Computed values

| crystal | symmetry | functional | result |
|---|---|---|---|
| Ni₅S₈ | No. 216 | r2SCAN | bulk modulus 89 GPa |
| ZnCu₂Hf₂ | No. 127 | r2SCAN | L* 77; CIELAB red-green coordinate a* 1; b* coordinate in CIELAB colour space 2; C*ab 2 |